| Compound | Space group | System | Functional | Remark | Magnetization M [μ_B/atom] |
|---|---|---|---|---|---|
| TiFeP | P-62m, #189 | (10-10) surface plane, 20.4 Å thick film | r²SCAN | doubtful | 0.37 |
| CaMnFeGe2 | I-4m2, #119 | (100) surface plane, 5.8 Å thick film | HSE | - | 1.15 |
| CrCo4Rh4 | Cm, #8 | - | MS-PBEl | - | 1.15 |
| SrRuOsO6 | P312 | (11-20) surface, 5.3 Å film | r²SCAN | - | 0.00 |
| CaFeGe2O6 | C2/c | (001) surface, 10.4 Å film | GGA-PBEsol | - | 0.40 |
| MnNi4Ge | - | (100) film, about 11 Å thick (on the ordered crystal's own axes), with Au for the outermost Ni | r²SCAN | - | 0.75 |
| Fe5Ni7 | C2/m, #12 | (100) surface plane, 15.8 Å thick film | WC | - | 1.53 |
| WCo4Al | P-3m1 | (10-10) surface, 12.0 Å film | WC | - | 0.74 |
| Co2Pt2Cu | Imm2, #44 | (110) surface plane, 6.4 Å thick film | SOGGA | - | 0.88 |
| YSc2Cu | - | (110) slab, thickness: approx. 8 Å, indexing: ordered cell, substitution: Hf for outermost Sc | HISS | - | 0.02 |
| TlCoBiCl6 | P312, #149 | - | r²SCAN | - | 0.33 |
| TbAgTe2 | P-42_1m, #113 | - | TASK | not the ground state | 1.50 |
| Na2Cu2CrTe4 | C2/m, #12 | (010) surface plane, 7.9 Å thick film | LDA | - | 0.33 |
| RuIrCo3 | Imm2 | (010) surface, 3.5 Å film | HSE | doubtful: the cells may be in different spin or electronic states, so their differences needn't come from the stated change | 1.50 |
| RhAg2F8 | C2/m, #12 | - | HISS | - | 0.27 |
| ScTi3 | - | (001) slab, thickness ≈ 9 Å, indexed as {0001} in the underlying hexagonal cell, Sn substituted for the outermost Sc | r²SCAN | - | 0.38 |
| Cr2O3 (chromia) | - | (010) slab, ~8 Å thick, outermost Cr replaced by Al | MS-B86bl | - | 0.60 |
| CoNiCu3Al5 | P4mm, #99 | - | HSEsol | - | 0.08 |
| 1T-Li2NiO2 | - | (0001) surface plane, 14.8 Å thick film | r²SCAN | - | 0.40 |
| LaUW2B8 | Amm2, #38 | - | MS0 | - | 0.04 |
| SbVO4 | P2_1/c, #14 | - | r²SCAN | not the ground state | 0.33 |
| LiTl2TiCl6 | P-3m1, #164 | - | LDA | - | 0.10 |
| NdSBr | P21/c | (010) surface, 10.5 Å film | GGA-PBEsol | - | 1.00 |
| VRhSb | F-43m, #216 | - | WC | - | 0.33 |
| TiVWFe5Co4 | P1, #1 | - | r²SCAN | doubtful | 0.89 |
| CrN2 (chromium dinitride) | P-6m2, #187 | (11-20) surface plane, 6.7 Å thick film | GGA-PBEsol | - | 0.26 |
| VFeSb | P6_3/mmc, #194 | - | r²SCAN | - | 0.79 |
| Co2ZnAl3 | P4/mmm | (101) surface, 10.9 Å film | N12 | - | 0.13 |
| hexagonal gadolinium oxide | - | (0001) surface plane, 17.5 Å thick film | GGA-PBEsol | - | 2.80 |
| Sc3Mn2PdGe3 | Amm2 | (010) surface, 16.9 Å film | HSE03 | not the ground state | 0.92 |
| Mn2CrCGe | I4/mcm, #140 | (100) surface plane, 10.4 Å thick film | r²SCAN | - | 1.34 |
| CoTi2S4 | C2/m, #12 | (100) surface plane, 16.4 Å thick film | HSE | - | 0.34 |